TASK on r²SCAN geometries run on Si-substituted GaP (F-43m, 3.12% Si occupancy on the Ga site, 7.7×10²⁰ cm⁻³), periodic dopants in charge state q = 0, undoped lattice parameters from r2SCAN, w/o SOC (remark: not checked against measurements; the sampled k-points may miss some valleys) finished: EF relative to the CB edge (undoped host, equal number of excess electrons, jellium countercharge) = 0.225 eV
PW6B95-D3(BJ)//ωB97X-D3(BJ) run on gas-phase ligand exchange CrO2Cl2 + Al(N(CH3)2)3 → CrO2(N(CH3)2)Cl + Al(N(CH3)2)2Cl (remark: not checked against measurements; part of the path wasn't followed, so the barrier may be higher) finished: 298 K activation enthalpy for the singlet channel measured from the separated-reactant asymptote = -33.0 kJ mol⁻¹